Calculated properties

Y2BeC2 (I4/mmm), (105) surface | r2SCAN+rVV10 | work function 3.29 eV
TiTaN (Cmmm), (130) surface | DFT (r2SCAN) | work function 4.16 eV